compound & system & functional & remark & result \\
\hline
additional O atom in a-Al₆₀Ti₄₀ & in one cell, at the most stable site, with nearby atoms Ti 1.95, Ti 1.99, Ti 2.08, Ti 2.14, Ti 2.20 Å away, without zero-point energy & PBEsol on rescaled r2SCAN geometries & not checked against measurements; a learned potential made the glass & solution energy E_s per dissolved atom at the energetically preferred site, from O₂ gas (spin S = 1) -5.02 eV \\
additional H atom in a-Ti₃₇Al₂₇C₃₆ & averaged over cells, excluding ZPE & RPBE on rescaled r2SCAN geometries & not checked against measurements; a learned potential made the glass & solution energy E_s per dissolved atom at the energetically preferred site, from H₂ gas -0.26 eV \\
additional O atom in a-Ta₅₀C₂₅N₂₅ & most favorable site in a single supercell, 1.98, 1.99 and 2.17 Å from nearby Ta atoms, zero-point energy not included & r2SCAN & not checked against measurements; a learned potential made the glass & solution energy E_s per dissolved atom at the energetically preferred site, from O₂ gas (spin S = 1) -3.66 eV \\
an extra H atom in amorphous Ta4N5 & mean over cells, without zero-point energy & PBEsol on rescaled r2SCAN geometries & not checked against measurements; a learned potential made the glass & solution energy E_s per dissolved atom at the energetically preferred site, from H₂ gas -0.52 eV \\
additional O atom in a-Ti₃₅Si₂₂N₄₃ & averaged over cells, excluding ZPE & PBEsol on rescaled r2SCAN geometries & not checked against measurements; a site's energy may be too low, if the glass itself settled; a most stable site has a host atom moved to another place, and a lower one may have been missed; a learned potential made the glass & solution energy E_s per dissolved atom at the energetically preferred site, from O₂ gas (spin S = 1) -4.04 eV \\
additional H atom in a-Ti₃₅Si₂₂N₄₃ & averaged over cells, excluding ZPE & PBEsol on rescaled r2SCAN geometries & not checked against measurements; a learned potential made the glass & solution energy E_s per dissolved atom at the energetically preferred site, from H₂ gas -0.44 eV \\
additional N atom in a-Ta₄N₅ & one cell, most stable site, distances to neighboring Ta atoms 1.98, 1.99, 2.05 and 2.07 Å, without ZPE correction & RPBE on rescaled r2SCAN geometries & not checked against measurements; a learned potential made the glass & solution energy E_s per dissolved atom at the energetically preferred site, from N₂ gas -1.20 eV \\
an extra Cl atom in amorphous Ta36Si14N50 & in one cell, at the most stable site, with nearby atoms Ta 2.52, Ta 2.54, Ta 2.75, N 2.84, Ta 2.86, N 2.87, N 2.88 Å away, without zero-point energy & PBEsol on rescaled r2SCAN geometries & not checked against measurements; a most stable site has a host atom moved to another place, and a lower one may have been missed; a learned potential made the glass & solution energy E_s per dissolved atom at the energetically preferred site, from Cl₂ gas -1.98 eV \\
an extra O atom in amorphous W2N & in one cell, at the most stable site, with nearby atoms W 1.99, W 2.05, W 2.25, N 2.27 Å away, without zero-point energy & RPBE on rescaled r2SCAN geometries & not checked against measurements; a cell of the glass isn't fully settled; a learned potential made the glass & solution energy E_s per dissolved atom at the energetically preferred site, from O₂ gas (spin S = 1) -2.07 eV \\
additional O atom in a-MoN & averaged over cells, excluding ZPE & r2SCAN & not checked against measurements; a most stable site has a host atom moved to another place, and a lower one may have been missed; a learned potential made the glass & solution energy E_s per dissolved atom at the energetically preferred site, from O₂ gas (spin S = 1) -3.11 eV \\
additional H atom in a-MoN & averaged over cells, excluding ZPE & PBEsol on rescaled r2SCAN geometries & not checked against measurements; a learned potential made the glass & solution energy E_s per dissolved atom at the energetically preferred site, from H₂ gas -0.48 eV \\
additional H atom in a-WN & most favorable site in a single supercell, 1.03, 2.38 and 2.49 Å from nearby N atoms, zero-point energy not included & PBEsol on rescaled r2SCAN geometries & not checked against measurements; a learned potential made the glass & solution energy E_s per dissolved atom at the energetically preferred site, from H₂ gas -0.44 eV \\
additional H atom in a-Mo₂C & most favorable site in a single supercell, 1.81, 1.88 and 2.00 Å from nearby Mo atoms, zero-point energy not included & RPBE on rescaled r2SCAN geometries & not checked against measurements; a learned potential made the glass & solution energy E_s per dissolved atom at the energetically preferred site, from H₂ gas 0.07 eV \\
additional H atom in a-Ti₄₂Si₈N₅₀ & one cell, most stable site, distances to neighboring Ti atoms 2.06, 2.08, 2.16 and 2.27 Å, without ZPE correction & r2SCAN & not checked against measurements; a learned potential made the glass & solution energy E_s per dissolved atom at the energetically preferred site, from H₂ gas -0.35 eV \\
additional N atom in a-Ti₃₇Al₂₇C₃₆ & in one cell, at the most stable site, with nearby atoms Al 1.92, Al 1.93, Ti 2.13, Ti 2.15, Ti 2.20 Å away, without zero-point energy & RPBE on rescaled r2SCAN geometries & not checked against measurements; a learned potential made the glass & solution energy E_s per dissolved atom at the energetically preferred site, from N₂ gas -1.11 eV \\
additional O atom in a-TaC & one cell, most stable site, distances to neighboring Ta atoms 2.03, 2.12, 2.12 and 2.36 Å, without ZPE correction & r2SCAN & not checked against measurements; a learned potential made the glass & solution energy E_s per dissolved atom at the energetically preferred site, from O₂ gas (spin S = 1) -3.80 eV \\
additional O atom in a-WSi₂ & in one cell, at the most stable site, with nearby atoms Si 1.68, Si 1.71, W 2.28 Å away, without zero-point energy & PBEsol on rescaled r2SCAN geometries & not checked against measurements; the glass itself settled at a site, which makes this unsure; a learned potential made the glass & solution energy E_s per dissolved atom at the energetically preferred site, from O₂ gas (spin S = 1) -2.41 eV \\
an extra F atom in amorphous TiSi & in one cell, at the most stable site, with nearby atoms Ti 1.98, Ti 2.12, Ti 2.20, Ti 2.26 Å away, without zero-point energy & r2SCAN & not checked against measurements; a most stable site has a host atom moved to another place, and a lower one may have been missed; a learned potential made the glass & solution energy E_s per dissolved atom at the energetically preferred site, from F₂ gas -3.23 eV \\
an extra C atom in amorphous Ta2N & in one cell, at the most stable site, with nearby atoms Ta 2.24, Ta 2.28, Ta 2.31, Ta 2.37, Ta 2.40, Ta 2.41, Ta 2.54 Å away, without zero-point energy & r2SCAN & not checked against measurements; a learned potential made the glass & solution energy at the most stable site (per atom, from diamond) -1.13 eV \\
additional F atom in a-WSi₂ & averaged over cells, excluding ZPE & RPBE on rescaled r2SCAN geometries & not checked against measurements; a cell of the glass isn't fully settled; a most stable site has a host atom moved to another place, and a lower one may have been missed; a learned potential made the glass & solution energy E_s per dissolved atom at the energetically preferred site, from F₂ gas -2.08 eV \\
additional N atom in a-Ti₄₂Si₈N₅₀ & averaged over cells, excluding ZPE & RPBE on rescaled r2SCAN geometries & not checked against measurements; the glass itself settled at a site, which makes this unsure; a most stable site has a host atom moved to another place, and a lower one may have been missed; a learned potential made the glass & solution energy E_s per dissolved atom at the energetically preferred site, from N₂ gas -1.65 eV \\
an extra Cl atom in amorphous MoN & in one cell, at the most stable site, with nearby atoms Mo 2.38, Mo 2.41, Mo 2.49, N 2.61, N 2.71 Å away, without zero-point energy & r2SCAN & not checked against measurements; the glass itself settled at a site, which makes this unsure; a most stable site has a host atom moved to another place, and a lower one may have been missed; a learned potential made the glass & solution energy E_s per dissolved atom at the energetically preferred site, from Cl₂ gas -0.97 eV \\
additional N atom in a-Ta₃₆Si₁₄N₅₀ & in one cell, at the most stable site, with nearby atoms Si 1.72, Ta 2.01, Ta 2.08, Ta 2.21 Å away, without zero-point energy & PBEsol on rescaled r2SCAN geometries & not checked against measurements; a learned potential made the glass & solution energy E_s per dissolved atom at the energetically preferred site, from N₂ gas -1.57 eV \\
additional O atom in a-TiN & one cell, most stable site, distances to neighboring Ti atoms 1.95, 1.99, 2.02 and 2.05 Å, without ZPE correction & r2SCAN & not checked against measurements; a learned potential made the glass & solution energy E_s per dissolved atom at the energetically preferred site, from O₂ gas (spin S = 1) -4.78 eV \\